First-principles data

compound, space group, functional, remark, result
Ga₂Mg₂BaN₄, Cm, DFT-r2SCAN, signs depend on the cell's orientation, Pockels coefficient r23 -0.63 pm/V; Pockels coefficient r42 -0.31 pm/V; Pockels coefficient r51 0.25 pm/V; Pockels coefficient r13 0.23 pm/V
SnZnBaF₆, P3, DFT-r2SCAN, signs depend on the cell's orientation, Pockels coefficient r51 -9.66 pm/V; Pockels coefficient r41 4.78 pm/V; Pockels coefficient r11 3.33 pm/V; Pockels coefficient r13 -1.93 pm/V; Pockels coefficient r22 -0.37 pm/V; Pockels coefficient r33 -0.35 pm/V
AlScSe₃, Ama2, r2SCAN and r2SCAN+rVV10, signs depend on the cell's orientation, Pockels coefficient r33 2.62 pm/V; Pockels coefficient r23 -1.48 pm/V; Pockels coefficient r51 -0.69 pm/V; Pockels coefficient r13 -0.33 pm/V; Pockels coefficient r42 -0.13 pm/V
BaTa2N4, Cc, DFT-r2SCAN, signs depend on the cell's orientation, Pockels coefficient r13 -0.68 pm/V; Pockels coefficient r51 0.40 pm/V; Pockels coefficient r62 0.24 pm/V; Pockels coefficient r21 0.22 pm/V
Ca₃BaSi₁₀O₆N₁₂, P1, DFT-r2SCAN, signs depend on the cell's orientation, Pockels coefficient r61 -0.35 pm/V; Pockels coefficient r11 0.34 pm/V; Pockels coefficient r42 0.33 pm/V; Pockels coefficient r13 -0.22 pm/V; Pockels coefficient r23 -0.20 pm/V; Pockels coefficient r41 -0.19 pm/V
Zr₃HfO₈, P1, DFT-r2SCAN, signs depend on the cell's orientation, Pockels coefficient r41 -0.13 pm/V; Pockels coefficient r52 -0.10 pm/V; Pockels coefficient r31 -0.09 pm/V; Pockels coefficient r23 -0.06 pm/V; Pockels coefficient r42 -0.03 pm/V; Pockels coefficient r53 0.02 pm/V
CaSrBaSeO₆, F-43m, DFT-r2SCAN, signs depend on the cell's orientation, Pockels coefficient r41 -0.63 pm/V
Zn₅SeS₄, P3m1, DFT-r2SCAN, signs depend on the cell's orientation, Pockels coefficient r33 2.03 pm/V; Pockels coefficient r13 -0.94 pm/V; Pockels coefficient r51 -0.91 pm/V; Pockels coefficient r22 0.04 pm/V
GaCu₂BSe₄, I-4, DFT-r2SCAN, signs depend on the cell's orientation, Pockels coefficient r51 2.11 pm/V; Pockels coefficient r41 1.96 pm/V; Pockels coefficient r13 1.94 pm/V; Pockels coefficient r63 1.24 pm/V
CaYAl3O7, P21, DFT-r2SCAN, signs depend on the cell's orientation, Pockels coefficient r63 -0.76 pm/V; Pockels coefficient r32 -0.66 pm/V; Pockels coefficient r52 -0.56 pm/V; Pockels coefficient r22 -0.36 pm/V; Pockels coefficient r41 -0.19 pm/V; Pockels coefficient r43 0.15 pm/V
SiO₂, C222, DFT-r2SCAN, signs depend on the cell's orientation, Pockels coefficient r41 0.05 pm/V; Pockels coefficient r63 -0.02 pm/V; Pockels coefficient r52 0.00 pm/V
Mo₂ZnO₇, P2₁, DFT-r2SCAN, signs depend on the cell's orientation, Pockels coefficient r41 0.84 pm/V; Pockels coefficient r63 0.57 pm/V